Calculations on BSCl (P21/m) with HSE06+D3 yield a calculated E<sub>gap</sub> of 3.4 eV.

Calculations on Ti<sub>4</sub>InC<sub>2</sub>P (No. 187) with DFT (PBEsol) yield a lowest ω<sub>opt</sub>(Γ) (< 0 if imaginary) of 81.70 cm-1, a phonon-induced electrical resistivity parallel to the basal plane at room temperature of 16.02 μΩ cm, a phonon contribution to the c-axis resistivity at room temperature of 44.59 μΩ cm, a λ of 0.291 and an average distance an electron travels between collisions at room temperature of 7.651 nm.

Calculations on Nb<sub>2</sub>VAlN<sub>2</sub> (No. 44) with DFT (PBEsol) yield a ΔH<sub>f</sub> of -0.8 eV/atom.

Calculations on Sr<sub>2</sub>Cr<sub>3</sub>As<sub>2</sub>O<sub>2</sub> (No. 119) with hybrid DFT (HSE06) yield an atomic volume of 17 Å³/atom.

With HISS, we obtain for Be<sub>2</sub>PN<sub>3</sub> (No. 36) (+0.75% uniaxial strain along [001]) a calculated E<sub>gap</sub> of 7.1 eV.

With PBEsol+U+SOC, we obtain for Cu<sub>2</sub>MnSiSe<sub>4</sub> (No. 121) a magnetization M of 0.6 μ_B/atom.

With DFT (r2SCAN), we obtain for CdN6 (C2) (-2.4% uniaxial strain along [100]) an atomic volume of 14 Å³/atom.

Calculations on ZrSn<sub>2</sub>O<sub>6</sub> (No. 162) with PET-MAD-S 1.6 (machine-learned potential) yield a shear modulus (VRH average) of 99.34 GPa, a Young's modulus (Voigt–Reuss–Hill average) of 255.0 GPa, a C<sub>11</sub> of 350.7 GPa, a C<sub>12</sub> of 163.4 GPa, a C<sub>13</sub> of 141.9 GPa and a C<sub>33</sub> of 226.0 GPa.